compound, symmetry, functional, energy of formation [eV/atom]
Pt4TaMg3, P4/mmm, r2SCAN, -0.84